Computed values

PET-OMat-S (machine-learned potential) gives HfCe3O8 (space group P4/mmm, No. 123) (at a pressure of 4.5 GPa) a cell volume per atom of 12.6 Å³ per atom.
revPBE predicts that NiCoFe2B2 (space group Fmm2, No. 42) (ε_biax = +0.75% in the (001) plane) has a magnetization M of 0.78 μB/atom.